Simulation summary

* polar orthorhombic (Pca21) HfO2 with Ca on 3.12% of the cation sites and compensating vacancies on 1.56% of the O sites, clamped to the polar phase's (111) plane at +1% biaxial strain, in its own lowest orientation, one quasi-random Hf31CaO63 cell: HSE06 on r²SCAN+rVV10 geometries (remark: not checked against measurements) theoretical E_gap (counting any defect levels) 5.20 eV
* a 4-layer stack of InSe in AbbA BccB CaaC BccB stacking, sites lettered from the bottom, anions in capitals: HSE06 on r²SCAN+rVV10 geometries (remark: not checked against measurements) theoretical E_gap 1.50 eV